Computed values

HSE gives ScSeF (P4/nmm) a hole conductivity effective mass (directional harmonic mean) of 0.428 mₑ.
GGA-PBEsol gives calcium magnesium tin oxide (CaMgSn2O6) (No. 12) (2 + 2 superlattice) (remark: doubtful) a hole conductivity effective mass (directional harmonic mean) of 3.214 mₑ.
GGA-PBEsol gives MgCd3Se2S2 (No. 160) (2 + 2 superlattice) a hole conductivity effective mass (directional harmonic mean) of 0.320 mₑ, a G_VRH of 16.20 GPa, a Young's modulus (Voigt–Reuss–Hill average) of 44.28 GPa, an elastic stiffness coefficient c11 of 83.03 GPa, an elastic stiffness coefficient c12 of 44.76 GPa and an elastic stiffness coefficient c13 of 39.28 GPa.
r²SCAN gives ZnMgSbN3 (No. 8) (2 + 2 superlattice) a hole conductivity effective mass (directional harmonic mean) of 0.476 mₑ.
GGA-PBEsol gives barium indium tin hydride (BaInSnH) (No. 156) a hole conductivity effective mass (directional harmonic mean) of 0.088 mₑ.
BEEF-vdW gives tetragonal barium dioxide (No. 139) a hole conductivity effective mass (directional harmonic mean) of 3.096 mₑ.
DFT-LDA predicts that Ga3In3P4As2 (No. 21) (1 + 1 superlattice) has a hole conductivity effective mass (directional harmonic mean) of 0.096 mₑ.
DFT-LDA gives BiSeI (P63mc) a hole conductivity effective mass (directional harmonic mean) of 1.087 mₑ, a G_VRH of 15.44 GPa, a Young's modulus (Voigt–Reuss–Hill average) of 39.67 GPa, an elastic stiffness coefficient c11 of 57.42 GPa, an elastic stiffness coefficient c12 of 24.96 GPa and an elastic stiffness coefficient c13 of 19.50 GPa.
GGA-PBEsol gives PbFCl-type BaFI (remark: doubtful) a hole conductivity effective mass (directional harmonic mean) of 0.855 mₑ.
r²SCAN gives lithium silver gold phosphide (Li2AgAuP4) (No. 1) (1 + 1 superlattice) (remark: doubtful) a hole conductivity effective mass (directional harmonic mean) of 0.431 mₑ.
TASK predicts that tin lead oxide (SnPbO2) (No. 31) (2 + 2 superlattice) has a hole conductivity effective mass (directional harmonic mean) of 1.268 mₑ.
GGA-PBEsol predicts that SrSe2Te (No. 113) has a hole conductivity effective mass (directional harmonic mean) of 0.266 mₑ.
r²SCAN gives hafnium titanium iron arsenide (HfTiFe3As2) (No. 160) (1 + 1 superlattice) a hole conductivity effective mass (directional harmonic mean) of 0.476 mₑ.
TASK gives scandium aluminum gallium nitride (Sc2AlGaN4) (No. 6) (1 + 1 superlattice) a hole conductivity effective mass (directional harmonic mean) of 1.452 mₑ.
r²SCAN gives NbTaNaLiSe6 (No. 8) (1 + 1 superlattice) a hole conductivity effective mass (directional harmonic mean) of 0.834 mₑ.
r²SCAN predicts that Pb3Se2I2 (No. 12) has a hole conductivity effective mass (directional harmonic mean) of 0.458 mₑ.
GGA-PBEsol gives TiZrGe2O8 (No. 119) (1 + 1 superlattice) a hole conductivity effective mass (directional harmonic mean) of 2.397 mₑ.
r²SCAN predicts that GaAl2InAs2Sb2 (No. 1) has a hole conductivity effective mass (directional harmonic mean) of 0.155 mₑ.
GLLB-SC gives Ga2SeS (P63mc) a hole conductivity effective mass (directional harmonic mean) of 0.441 mₑ.
rev-vdW-DF2 predicts that SnS (P21/m) has a hole conductivity effective mass (directional harmonic mean) of 0.130 mₑ. In the lab, SnS (orthorhombic, Pnma) shows a hole mass of 0.95 m_e (density-of-states).
mBJ predicts that ScSF (P4/nmm) has a hole conductivity effective mass (directional harmonic mean) of 0.601 mₑ.
GFN1-xTB (tight binding) predicts that B2AsP (No. 115) (1 + 1 superlattice) has a hole conductivity effective mass (directional harmonic mean) of 0.215 mₑ.
optB88-vdW gives AlInCu2S2Se2 (No. 1) a hole conductivity effective mass (directional harmonic mean) of 0.405 mₑ.
r2SCAN+D3(BJ) predicts that silver aluminum gallium oxide (Ag2AlGaO4) (No. 166) (1 + 1 superlattice) (remark: doubtful) has a hole conductivity effective mass (directional harmonic mean) of 0.773 mₑ.